DFT results

1. Mg2NiO3 [P-3m1]: LDA magnetic moment 0.33 μB per atom
2. Ni3Sn-type InNi<sub>3</sub>, 12 GPa: HSE12s magnetic moment 0.52 μB per atom
3. Sn<sub>2</sub>Ag<sub>3</sub>Co<sub>3</sub> [P-4m2, No. 115]: PBEsol magnetic moment 0.06 μB per atom
4. Ni<sub>5</sub>Fe<sub>2</sub>Mn [Cmmm, No. 65]: LDA magnetic moment 1.34 μB per atom